Simulation summary

- Ga4AlInAs2Sb4 (C2): GGA-PBEsol incompressibility 54 GPa
- Hf₃C₂P (P3̄m1): GGA-PBEsol incompressibility 208 GPa
- ZrBaSi₂O₇ (C2): rigid-ion Morse (force field) incompressibility 132 GPa
- MgPbBeSnTe4 (P2/m): PET-MAD-S 1.6 (machine-learned potential) incompressibility 47 GPa
- MgSbAs (I2₁2₁2₁): SevenNet-0 (machine-learned potential) incompressibility 34 GPa
- Ni₄PdW (F4̄3m): GGA-PBEsol incompressibility 267 GPa
- Ti2VAu (P4/mmm): GGA-PBEsol incompressibility 158 GPa
- HgBaS₂ (R3̄m): GGA-PBEsol incompressibility 28 GPa
- GaAg₃La (Cm): GGA-PBEsol incompressibility 79 GPa
- ordered Cd₀.₈₇₅Hg₀.₁₂₅S (P3m1): GGA-PBEsol incompressibility 61 GPa
- ZnHgCdTe₃ (Cm): GGA-PBEsol incompressibility 44 GPa
- CrB-type PdZr: GGA-PBEsol incompressibility 149 GPa
- ZnRuZr₂ (P4/mmm): PET-OMat-S (machine-learned potential) incompressibility 130 GPa
- CdZn₅Te₆ (P31m): GGA-PBEsol incompressibility 48 GPa
- Zn₃Se₂Te (P3m1): PET-OMat-S (machine-learned potential) incompressibility 50 GPa
- CaAlAs (I4/mmm): PET-OMAD-S (machine-learned potential) (remark: doubtful: the cell is unstable against strain in DFT) incompressibility 55 GPa